First-principles data

Within LAK on r2SCAN geometries, an In atom (bonded to 5 O; 3.18 Å from the defect) at an O vacancy holding one H (charge -1; as H on metal; the missing O was bonded to 2 In and 1 Ga; nearest metals Ga at 1.7 Å, In at 1.8 Å, In at 2.2 Å, Ga at 3.3 Å and Zn at 3.5 Å) in amorphous phase of InGaZnO$_4$ (3 K/ps quench) (remark: such values missed their lab check, which had only other elements; a learned potential made the glass; it may ionize in a larger cell; metals trap two of the electrons, and in HSE06 such forms are almost never as stable as charge +1) is found to have a C_Q (e²qQ/h) of ¹¹⁵In of -272 MHz.